Computed values

At the SevenNet-l3i5 (machine-learned potential) level, CdBe2HgTe4 (I-4, tetragonal) shows an elastic tensor component C44 of 24.44 GPa, a maximum zone-centre phonon frequency ω_max of the modelled cell of 381.1 1/cm, a νH of 0.318, a polycrystalline longitudinal sound velocity of 3.341 km s⁻¹, a vt (polycrystal) of 1.726 km s⁻¹ and a Debye characteristic temperature from elastic data of 186.8 K.
At the hybrid DFT (HSE06) level, the ScHfNi (001) surface (Pnma, orthorhombic) (15.3 Å film) shows a workfunction of 2.92 eV.
At the HSEsol level, Pd8Cu2In (C2/m, monoclinic) shows an electronic density of states near the Fermi level (within about 0.4 eV) of 0.504 states/eV per atom.
At the DFT (r2SCAN) level, Bi substituting for Sn in Ta3Sn (Pm-3n) (25% Bi) shows a cell parameter a of 5.308 Å, an average of the 12 shortest interatomic distances from the doping site of 3.008 Å and a relative variation of the volume per atom of 0.762 %.